compound; space group; method; result
CuSc₅Se₈; No. 216; r2SCAN; VB1–VB2 splitting 0.00 eV
Li₃Ca₃Bi₂Sb; No. 189; r2SCAN shifted to the HSE06 gap + spin-orbit coupling; "theoretical blueshift of the absorption onset from the bandgap 0.14 eV; direct optical absorption onset E_onset at 10 μm⁻¹ 2.09 eV; direct optical absorption coefficient α at λ = 589 nm 11 per μm; η_max of an ideal 0.5 μm thick solar cell (direct transitions only) 26.0 %"
PbZrV₂O₈; No. 164; r2SCAN; "mean atoms-in-molecules (AIM) basin volume for Pb 21.6 Å^3; mean atoms-in-molecules (AIM) basin volume for Zr 10.2 Å^3; mean atoms-in-molecules (AIM) basin volume for V 7.6 Å^3; mean atoms-in-molecules (AIM) basin volume for O 17.2 Å^3"
C₆H₁₂N₂O₇P₂; No. 2; r2SCAN+rVV10; "ratio of bulk modulus to shear modulus 2.49; longitudinal sound velocity v_L 4.91 km s⁻¹; sound velocity v_T (shear mode) 2.51 km s⁻¹; v_m 2.82 km s⁻¹; Debye temperature 403 K; minimum phonon thermal conductivity 1.3 W/m-K"
BaGaH4I; C2/m; r2SCAN; "mean atoms-in-molecules (AIM) basin volume for Ba 28.2 Å^3; mean atoms-in-molecules (AIM) basin volume for Ga 15.7 Å^3; mean atoms-in-molecules (AIM) basin volume for H 11.0 Å^3; mean atoms-in-molecules (AIM) basin volume for I 53.2 Å^3"
Ni₂PtCu; No. 65; r2SCAN; "modulus of the Ni atomic spin moment with SO coupling 0.65 μB; modulus of the Pt atomic spin moment with SO coupling 0.23 μB; total spin magnetic moment with spin-orbit coupling 1.42 μB per formula unit"
K2Ni(CO3)(PO4); P21/m; r2SCAN+U; "mean Bader charge on potassium atoms 0.88 e; mean Bader charge on nickel atoms 1.50 e; mean Bader charge on carbon atoms 2.41 e; mean Bader charge on phosphorus atoms 3.85 e; mean Bader charge on oxygen atoms -1.36 e"
HfNb₂Mo₂; No. 63; r2SCAN; "lightness (L*) 80; a* 1; CIE 1976 b* coordinate 4; chroma in the CIE L*a*b* colour space 4"
Sc2Co2Ge; Immm; r2SCAN; "mean Bader charge on scandium atoms 1.51 e; mean Bader charge on cobalt atoms -1.03 e; mean Bader charge on germanium atoms -0.96 e"
BaAg5S4; P-1; r2SCAN+rVV10; "elastic stiffness C24 -0.5 GPa; elastic stiffness C25 -8.7 GPa; elastic stiffness C26 -16.4 GPa; elastic stiffness C34 -0.2 GPa; elastic stiffness C35 3.1 GPa; elastic stiffness C36 -6.4 GPa"
alpha2-Ti₃Ga; -; r2SCAN; mean imaginary part of the interband dielectric function from 800 to 2500 nm 49
Cu2Mn(AsO4)2; P-1; HSE06; theoretical E_g 2.8 eV
Na4BaP2; R-3m; r2SCAN+rVV10; "conduction-band effective mass parallel to the ab plane 0.24 m_0; effective electron mass in the c direction 0.14 m_0"
rhombohedral silver bismuth selenide; -; r2SCAN; "elastic stiffness C11 98.0 GPa; elastic stiffness C12 47.4 GPa; elastic stiffness C13 47.4 GPa; elastic stiffness C33 75.7 GPa; elastic stiffness C44 17.2 GPa; elastic stiffness C14 3.1 GPa"
Ho₆Ni₂Ga; No. 71; r2SCAN; "4p-projected electron count per Ga site in the occupied bands 2.5; occupied Ga 4p band center relative to the Fermi level -1.84 eV"
Li₂BaSnS₄; No. 121; r2SCAN; CBM effective mass 0.64 m_0